DFT results

* Ag6ZnGa in P-6m2: PET-OMAD-S (machine-learned potential) (remark: without LO-TO splitting) highest Γ-point phonon frequency 189 cm⁻¹
* ordered MgHfSb$_{0.5}$As$_{0.5}$ in Cmcm, No. 63: HSE06 density of states N(E) averaged over approximately E$_F$ ± 0.4 eV 0.362 states/eV per atom
* Li$_2$TeCl$_6$ in P$\bar{3}$1m, No. 162, P-31m order with 33% unlike pairs: r2SCAN+D3(BJ) total energy minus that of the P$\bar{3}$1m configuration in which 67% of pairs are unlike 393.2 meV per atom
* CaMgP2Te3Se3 in P1: r2SCAN+D3(BJ) enthalpy of formation -0.70 eV per atom
* Ti5Fe in Cmmm: PBEsol Hill-averaged shear modulus G$_H$ 56.64 GPa, Hill-averaged Young's modulus 149.1 GPa, ν$_H$ 0.316, longitudinal wave velocity of the polycrystalline aggregate 6.260 km s⁻¹, polycrystalline transverse sound velocity 3.245 km s⁻¹, Debye temperature (elastic) 436.6 K
* RhNiCsCl$_6$ in P$\bar{3}$1m, No. 162, +3% shear strain between [11-20] and [1-100]: MACE-MPA-0 (machine-learned potential) total energy per atom referenced to zero strain 1.062 meV per atom, τ$_{shear}$ 0.370 GPa
* InPd$_2$Sr in Pmma, No. 51, +2% biaxial strain in the (001) plane: PBEsol density of states N(E) averaged over approximately E$_F$ ± 0.2 eV 0.419 states/eV per atom, total energy per atom referenced to zero strain 7.128 meV per atom, mean biaxial stress (tension positive) 2.506 GPa
* CsCl-type InLa: r2SCAN+rVV10 density of states N(E) averaged over approximately E$_F$ ± 0.2 eV 0.455 states/eV per atom, ⟨v$_F$⟩ 4.159 10⁵ m/s
* Ga$_2$Hf$_6$C in P4/mmm, No. 123: PBEsol density of states N(E) averaged over approximately E$_F$ ± 0.2 eV 0.751 states/eV per atom, Hill-averaged shear modulus G$_H$ 72.48 GPa, Hill-averaged Young's modulus 184.5 GPa, single-crystal elastic constant C11 252.0 GPa, single-crystal elastic constant C12 77.32 GPa, single-crystal elastic constant C13 93.10 GPa
* ordered CdSnSe$_{1.5}$Te$_{0.5}$ in Amm2, No. 38, on the lattice of Pb2Sn2Se3Te: r2SCAN+rVV10 density of states N(E) averaged over approximately E$_F$ ± 0.2 eV 0.125 states/eV per atom
* Al$_6$Rh$_2$Nb in Fmmm, No. 69: MACE-MPA-0 (machine-learned potential) Hill-averaged shear modulus G$_H$ 32.26 GPa, Hill-averaged Young's modulus 90.30 GPa, ν$_H$ 0.400, longitudinal wave velocity of the polycrystalline aggregate 5.775 km s⁻¹, polycrystalline transverse sound velocity 2.363 km s⁻¹, Debye temperature (elastic) 325.0 K
* Sn4O5 in C2/m: r2SCAN density of states N(E) averaged over approximately E$_F$ ± 0.2 eV 0.140 states/eV per atom
* CuLa$_3$N$_3$ in P4/mmm, No. 123: vdW-DF-C09 V/N 17.4 A^3/atom
* cadmium cyanamide (CdCN$_2$) in I$\bar{4}$2d, No. 122: PET-OMAD-S (machine-learned potential) enthalpy of formation 0.08 eV per atom
* BeMgLi$_2$N$_2$ in R3m, No. 160: PBEsol hole effective mass (harmonic mean over directions) 0.762 m_e
* RuPt3GeSi3 in R3: MACE-MPA-0 (machine-learned potential) (remark: without LO-TO splitting) highest Γ-point phonon frequency 238 cm⁻¹
* PdMo in Pmma, No. 51: WC density of states N(E) averaged over approximately E$_F$ ± 0.2 eV 0.845 states/eV per atom, ⟨v$_F$⟩ 3.531 10⁵ m/s
* VLiC$_2$O$_6$ in R$\bar{3}$, No. 148: RPA@r2SCAN enthalpy of formation -1.88 eV per atom
* WCrN$_2$ in Pmm2, No. 25, -1.6% biaxial strain in the (001) plane: PBEsol density of states N(E) averaged over approximately E$_F$ ± 0.2 eV 0.583 states/eV per atom, ⟨v$_F$⟩ 3.533 10⁵ m/s, total energy per atom referenced to zero strain 13.42 meV per atom, mean biaxial stress (tension positive) -14.82 GPa
* Pd$_6$SiSb in P4/mmm, No. 123: PBEsol ρ 10.99 g/cm^3, average nearest-neighbor distance 2.704 angstrom, cell length a 3.916 angstrom, lattice parameter c 7.768 angstrom, average distance from the Pd site to its 12 nearest neighbors 2.762 angstrom
* Ga8TeSe4S3 in P3m1, -2.4% biaxial strain in the (0001) plane, other dimensions held: rev-vdW-DF2 total energy per atom referenced to zero strain 11.59 meV per atom, mean biaxial stress (tension positive) -3.151 GPa
* Au$_9$MnNb$_2$ in P4/mmm, No. 123: PBEsol ρ 16.26 g/cm^3, average nearest-neighbor distance 2.876 angstrom, cell length a 4.119 angstrom, lattice parameter c 12.12 angstrom, average distance from the Au site to its 12 nearest neighbors 2.894 angstrom
* Sn$_2$Ti$_3$Zr$_3$Ge in P$\bar{6}$2m, No. 189: PBEsol enthalpy of formation -0.66 eV per atom
* ordered Mg$_{0.25}$Hg$_{0.5}$Zn$_{0.25}$Te in R3m, No. 160: SCAN0 computed lowest direct band-gap energy E$_{dir}$ 1.587 eV